Computed values

With HSE06 hybrid DFT, we obtain for a Pb atom occupying a Hf lattice site (Pb<sub>Hf</sub>) in monoclinic hafnia (each chemical potential set to the energy per atom of the pure element) (remark: a hybrid suits this metal reservoir poorly; not checked against measurements) a defect formation enthalpy with the Fermi energy at midgap of 9.19 eV, a ground-state defect charge for E<sub>F</sub> − E<sub>V</sub> = E<sub>g</sub>/2 of 0.00 e, a formation energy (charge 0, Fermi level at VBM) of 9.19 eV and a formation energy (charge -2, Fermi level at VBM) of 15.61 eV.